Computed values

Within PBEsol, Cd₄SnSe₅ [I4/mmm, No. 139] is found to have a density of states within about 0.2 eV of the Fermi energy of 0.173 states/eV per atom.
The (10-11) surface of Ta6Co7 [R-3m] (8.2 Å film) was studied in PBEsol, where its density of states within about 0.2 eV of the Fermi energy equals 1.433 states/eV per atom.
A (110)-oriented surface of TaCu₅ [P4/mmm, No. 123] (7.7 Å thick film) was studied in LDA, where its density of states within about 0.2 eV of the Fermi energy equals 0.610 states/eV per atom.
A (101)-oriented slab of RhAuIn₄ (approx. thickness: 7 Å, orientation: {111} (parent cubic basis), substitution: Ga for outermost In) was studied in r²SCAN (remark: doubtful), where its density of states within about 0.2 eV of the Fermi energy equals 0.596 states/eV per atom.
Fe₂Ni₇ [P3̄1m, No. 162] was studied in optB88-vdW, where its density of states within about 0.2 eV of the Fermi energy equals 0.981 states/eV per atom, its degree of spin polarisation around E_F equals -68.19 % and its max. atomic spin moment m_s equals 2.595 μ_B.
Within r2SCAN+rVV10, the (0001) surface of Nb2Mo3 [R-3m] (9.2 Å film) is found to have a density of states within about 0.2 eV of the Fermi energy of 0.967 states/eV per atom.
A (110)-oriented surface of CrPd₄ [I4/m, No. 87] (8.6 Å thick film) was studied in HISS (remark: not the ground state), where its density of states within about 0.2 eV of the Fermi energy equals 0.382 states/eV per atom, its degree of spin polarisation around E_F equals 40.46 % and its max. atomic spin moment m_s equals 3.652 μ_B.
VPt₂S₄Te₂ [C2/m, No. 12] was studied in rVV10 (remark: doubtful), where its density of states within about 0.2 eV of the Fermi energy equals 0.441 states/eV per atom and its degree of spin polarisation around E_F equals 76.01 %.
A (110)-oriented surface of Ca₅ZnIn₄ [P4/mmm, No. 123] (10.7 Å thick film) was studied in HSE06 (remark: doubtful: the cells may differ in a second way, such as a distortion that only some of them made, so their differences needn't come from the stated change), where its density of states within about 0.2 eV of the Fermi energy equals 0.435 states/eV per atom.
A (110)-oriented surface of V₄Cr₅ [I4/mmm, No. 139] (18.3 Å thick film) was studied in mBEEF, where its density of states within about 0.2 eV of the Fermi energy equals 0.832 states/eV per atom.
Within PBEsol, a (001)-oriented surface of MgYPd [Pnma, No. 62] (12.8 Å thick film) is found to have a density of states within about 0.2 eV of the Fermi energy of 0.803 states/eV per atom.
A (110)-oriented surface of Sc₃AuAl₂ [P4/mmm, No. 123] (12.0 Å thick film) was studied in AM05, where its density of states within about 0.2 eV of the Fermi energy equals 0.853 states/eV per atom.
Within PBEsol, a (111)-oriented surface of Sc₂Ir₆B [Fm3̄m, No. 225] (9.2 Å thick film) is found to have a density of states within about 0.2 eV of the Fermi energy of 0.874 states/eV per atom.
Within HSE06, a (0001)-oriented surface of CrPd₃Cu₃ [P6₃/m, No. 176] (4.4 Å thick film) (remark: not the ground state) is found to have a density of states within about 0.2 eV of the Fermi energy of 0.386 states/eV per atom, a degree of spin polarisation around E_F of 23.44 % and a max. atomic spin moment m_s of 3.842 μ_B.
Within r²SCAN, a (101)-oriented slab of RhAu₄ (approx. thickness: 10 Å, orientation: {531} (parent cubic basis), substitution: Pt for outermost Au) (remark: doubtful) is found to have a density of states within about 0.2 eV of the Fermi energy of 0.919 states/eV per atom.
A (100)-oriented slab of CuZn₂Al (thickness ≈ 9 Å, indices referred to the ordered cell) was studied in PBEsol+D3(BJ) (remark: doubtful), where its density of states within about 0.2 eV of the Fermi energy equals 0.291 states/eV per atom.